crystal & symmetry & functional & result \\
\hline
ordered CuGa$_{0.5}$Al$_{0.5}$S$_{2}$ & I$\bar{4}$ & HSE & calculated energy band gap 2.61 eV \\
scheelite hafnium germanate & - & PET-MAD corrected by r²SCAN, by classical dynamics & mean α$_{L}$ (300–1200 K) from MD with a DFT-corrected interatomic potential 7.4 10⁻⁶/K \\
U$_{2}$N$_{2}$Se & P$\bar{3}$m1 & r²SCAN & D$_{calc}$ 10.81 g/cm³; E$_{hull}$ (compound itself excluded from the hull) -134 meV atom⁻¹; cohesive energy of the solid 6.42 eV per atom; density of states at the Fermi energy 0.78 per eV per atom \\
Cu$_{3}$O$_{4}$Si & Cmme & HSE & calculated lowest direct bandgap 2.14 eV \\